DFT results

Calculations on a (11-23) grain boundary in Ru with S at interstitial site 2 and a vacancy at the expanded site with LDA (CP2K, on a learned potential's structure, transmission mesh ang: 180) yield a specific resistance of 0.8821 fΩ m².

With HSE06, we obtain for O hopping along O-Si⁴⁺-O at a Si(001)/SiO2 interface, model B (around 12: Si-O-Si 138° and 133°) at +2.0% strain a formation energy relative to the atom in crystalline Si of 4.76 eV, an energy change in the hop of -0.468 eV and a migration barrier of 1.44 eV.

Calculations on O/Rh(1 ML)/Re(0001) with PET-MAD (a learned potential) yield a O adsorption energy at 1/4 ML of -2.68 eV, a O adsorption energy from 1/4 to 1/2 ML of -2.13 eV, a O adsorption energy from 1/2 to 1 ML of -1.08 eV and a upright O vibration at 1/4 ML of 441 cm⁻¹.

Calculations on a Σ11(332) GB in W with interstitial O at site 3 with r2SCAN (our DFT code, on a learned potential's structure, mesh ang: 32) yield a segregation energy per defect of -3.12 eV and a boundary energy of 0.449 J/m².

Calculations on Ga for Si in plane 4 (site 1, with 1 Ge and 3 Si as neighbours) at a contact of amorphous Ti0.50(Si,Ge)0.50 on Si0.5Ge0.5, sample 4 with r2SCAN (VASP, relaxed) yield a segregation energy from the bulk of -0.342 eV, a shift of the electron barrier of 0.517 eV and a volume added by the dopant of 0.0889 Å³.

With PET-MAD (a learned potential), we obtain for O/Al/Fe/Al(111) at -4.9% strain a O adsorption energy at 1/4 ML of -5.49 eV, a O adsorption energy from 1/4 to 1/2 ML of -5.26 eV, a O adsorption energy from 1/2 to 1 ML of -5.52 eV and a upright O vibration at 1/4 ML of 427 cm⁻¹.

Calculations on the chlorine-substituted Σ5(210) grain boundary in iridium (roomy site) with r2SCAN yield a segregation energy per defect of -2.27 eV, a boundary energy of -0.573 J/m², an excess volume of 1.73 Å and a specific resistance of 0.8016 fΩ m².

With PET-MAD (a learned potential), we obtain for carbon transfer across the O–Si(IV)–O unit at the Si(001)/SiO2 boundary (model A, site 18, 144° and 154° Si–O–Si linkages) a formation energy relative to the atom in crystalline Si of 3.86 eV and an energy change in the hop of 0.310 eV.

Calculations on the Si-site Sb impurity in the amorphous overlayer of Ti0.50(Si,Ge)0.50/Si0.5Ge0.5 contact sample #7 (site #9, neighbors Ti ×3, Ge ×3, Si ×1) with PET-MAD (a learned potential, unrelaxed) yield a segregation energy from the bulk of -0.17 eV.

With r2SCAN, we obtain for In substituting for Si in plane 2 (site 2, 4 Si neighbors) at the a-Ti0.33Si0.67/Si interface, sample 4 a volume added by the dopant of 5.19 Å³, an energy left once the dopant is taken out of 0.0013 eV and a volume change left once the dopant is taken out, in size of 0.12 Å³.

With a tunnelling model on HSE06 + SOC, we obtain for In substituting for Si in plane 2 (site 4, 4 Si neighbors) at the a-Mo0.33Si0.67/Si interface, sample 2 a log10 of the contact resistivity in Ω cm² of -8.72.

With PET-MAD (a learned potential), we obtain for O adsorbed on monolayer Al on Mo/V(110) a O adsorption energy at 1/4 ML of -5.12 eV, a O adsorption energy from 1/4 to 1/2 ML of -4.96 eV, a O adsorption energy from 1/2 to 1 ML of -5.82 eV and a upright O vibration at 1/4 ML of 409 cm⁻¹.

With RPA (VASP), we obtain for atomic oxygen on a +6% strained Al(111) surface a O adsorption energy at 1/4 ML of -4.38 eV.

Calculations on a Σ3(112) grain boundary in Mo with C in hole 1 and its tight atom taken out with PET-MAD (a learned potential) yield a segregation energy per defect of -1.99 eV and an excess volume of 0.453 Å.

With a tunnelling model on r2SCAN (VASP, relaxed, force limit: 0.01), we obtain for Ga for Si in plane 2 (site 4, with 1 Ti and 4 Si as neighbours) at a contact of amorphous Ti0.50Si0.50 on Si, sample 19 a log10 of the contact resistivity in Ω cm² of -9.20.

With r2SCAN, we obtain for S replacing Si in atomic plane 1 of the interface between amorphous Ti0.50Si0.50 and Si (site 5, coordinated to 3 Ti and 2 Si, wide sample 4) a volume added by the dopant of 15.3 Å³, an energy left once the dopant is taken out of -4e-05 eV and a volume change left once the dopant is taken out, in size of 0.25 Å³.